crystal; case; functional; remark; shortest unit-cell edge [Å]; middle lattice parameter [Å]; largest lattice constant [Å]; cell volume per formula unit [Å3]; maximum ionic displacement relative to the ideal sites [Å]
Ti-site co-substituted α-PbO2-type TiO2 (1 Y + 1 V, 16-f.u. cell); lowest arrangement found, stress-free, space group P1; r2SCAN+rVV10; "not checked against measurements; the α-PbO2-type cell's phonons weren't tested"; 4.578; 4.915; 5.521; 31.05; 0.40